PET-MAD-S 1.6 (machine-learned potential) gives HfSiC2 [P6_3mc] an atomic volume of 13.1 Å3/atom. DFT-PBEsol predicts that PbGe2 [C2/m] has an atomic volume of 28.1 Å3/atom. DFT-r2SCAN predicts that HfPdNi2Ge2 [P4mm] (+3% (001) biaxial strain) has an atomic volume of 15.0 Å3/atom. PET-MAD-S 1.6 (machine-learned potential) gives TiIrPt2 [P4/mmm] an atomic volume of 14.7 Å3/atom. mBEEF predicts that CuPt [P4/mmm] has an atomic volume of 13.1 Å3/atom. PET-MAD-S 1.6 (machine-learned potential) gives NaTaF6 [Fm-3m] an atomic volume of 18.1 Å3/atom. LC-ωPBE gives Ba4Ge3O10 [I4/mmm] (-1.5% uniaxial strain along [110]) an atomic volume of 12.7 Å3/atom. MACE-MPA-0 (machine-learned potential) predicts that Ca2ScNbO6 [Fm-3m] has an atomic volume of 13.3 Å3/atom.